Calculated properties

Calculations on tetragonal La₂Ag₄MgIn in P4/mmm, #123 with SCAN (remark: doubtful: it includes the strain energy of another functional's geometry) yield a mixing enthalpy with respect to Fm3̄m LaAg₂In and Fm3̄m LaAg₂Mg of 4.841 meV atom⁻¹.